Calculated properties

r2SCAN shifted to the HSE06 gap + SOC predicts that BiPbIO6 [P312] has an energy at which direct absorption first reaches 1 per micrometre of 2.99 eV, a computed E_onset − E_g of 0.31 eV, an energy at which direct absorption first reaches 10 per micrometre of 3.46 eV, a coefficient of direct absorption for 589 nm light of 0.00 per μm and a theoretical maximum power conversion efficiency of a 0.5 μm thick solar cell from direct absorption of 4.5 %.
r2SCAN+rVV10 shifted to the HSE06 gap predicts that ReK2Br5Cl [I4mm] has an energy at which direct absorption first reaches 1 per micrometre of 3.08 eV, a computed E_onset − E_g of 0.52 eV, an energy at which direct absorption first reaches 10 per micrometre of 3.14 eV, a coefficient of direct absorption for 589 nm light of 0.00 per μm and a theoretical maximum power conversion efficiency of a 0.5 μm thick solar cell from direct absorption of 2.9 %.
r2SCAN+rVV10 shifted to the HSE06 gap predicts that MgSr2Br6 [P2_1/c] has an energy at which direct absorption first reaches 1 per micrometre of 5.70 eV, a computed E_onset − E_g of 0.10 eV, an energy at which direct absorption first reaches 10 per micrometre of 6.43 eV, a coefficient of direct absorption for 589 nm light of 0.00 per μm and a theoretical maximum power conversion efficiency of a 0.5 μm thick solar cell from direct absorption of 0.0 %.
r2SCAN+rVV10 shifted to the HSE06 gap gives UIn2Cl4F2 [C2/m] an energy at which direct absorption first reaches 1 per micrometre of 4.52 eV, a computed E_onset − E_g of 1.10 eV, an energy at which direct absorption first reaches 10 per micrometre of 5.02 eV, a coefficient of direct absorption for 589 nm light of 0.00 per μm and a theoretical maximum power conversion efficiency of a 0.5 μm thick solar cell from direct absorption of 0.4 %.
r2SCAN shifted to the HSE06 gap gives barium monoaluminate [Ama2] an energy at which direct absorption first reaches 1 per micrometre of 6.53 eV, a computed E_onset − E_g of 0.96 eV, an energy at which direct absorption first reaches 10 per micrometre of 7.16 eV, a coefficient of direct absorption for 589 nm light of 0.00 per μm and a theoretical maximum power conversion efficiency of a 0.5 μm thick solar cell from direct absorption of 0.0 %.
r2SCAN+rVV10 shifted to the HSE06 gap gives ThTl2Cl6 [P2_1/c] an energy at which direct absorption first reaches 1 per micrometre of 5.33 eV, a computed E_onset − E_g of 0.13 eV, an energy at which direct absorption first reaches 10 per micrometre of 5.62 eV, a coefficient of direct absorption for 589 nm light of 0.00 per μm and a theoretical maximum power conversion efficiency of a 0.5 μm thick solar cell from direct absorption of 0.0 %.
r2SCAN shifted to the HSE06 gap gives TiCdNa2F8 [Cmmm] an energy at which direct absorption first reaches 1 per micrometre of 5.60 eV, a computed E_onset − E_g of 0.11 eV, an energy at which direct absorption first reaches 10 per micrometre of 7.29 eV, a coefficient of direct absorption for 589 nm light of 0.00 per μm and a theoretical maximum power conversion efficiency of a 0.5 μm thick solar cell from direct absorption of 0.0 %.
r2SCAN shifted to the HSE06 gap gives Ba3SeO6 [R-3] an energy at which direct absorption first reaches 1 per micrometre of 5.21 eV, a computed E_onset − E_g of 0.54 eV, an energy at which direct absorption first reaches 10 per micrometre of 5.89 eV, a coefficient of direct absorption for 589 nm light of 0.00 per μm and a theoretical maximum power conversion efficiency of a 0.5 μm thick solar cell from direct absorption of 0.0 %.
r2SCAN shifted to the HSE06 gap predicts that Li2PO2N [Cmc21] has an energy at which direct absorption first reaches 1 per micrometre of 8.31 eV, a computed E_onset − E_g of 0.74 eV, an energy at which direct absorption first reaches 10 per micrometre of 8.56 eV, a coefficient of direct absorption for 589 nm light of 0.00 per μm and a theoretical maximum power conversion efficiency of a 0.5 μm thick solar cell from direct absorption of 0.0 %.
r2SCAN shifted to the HSE06 gap + SOC gives bismuth sulphate [C2/c] an energy at which direct absorption first reaches 1 per micrometre of 4.74 eV, a computed E_onset − E_g of 0.11 eV, an energy at which direct absorption first reaches 10 per micrometre of 4.91 eV, a coefficient of direct absorption for 589 nm light of 0.00 per μm and a theoretical maximum power conversion efficiency of a 0.5 μm thick solar cell from direct absorption of 0.0 %.
r2SCAN shifted to the HSE06 gap gives Al2Rb2Sb2O7 [P-3m1] an energy at which direct absorption first reaches 1 per micrometre of 4.82 eV, a computed E_onset − E_g of 0.17 eV, an energy at which direct absorption first reaches 10 per micrometre of 4.91 eV, a coefficient of direct absorption for 589 nm light of 0.00 per μm and a theoretical maximum power conversion efficiency of a 0.5 μm thick solar cell from direct absorption of 0.0 %.
r2SCAN+rVV10 shifted to the HSE06 gap gives AgYBr4 [C2/m] an energy at which direct absorption first reaches 1 per micrometre of 4.24 eV, a computed E_onset − E_g of 1.03 eV, an energy at which direct absorption first reaches 10 per micrometre of 4.63 eV, a coefficient of direct absorption for 589 nm light of 0.00 per μm and a theoretical maximum power conversion efficiency of a 0.5 μm thick solar cell from direct absorption of 0.1 %.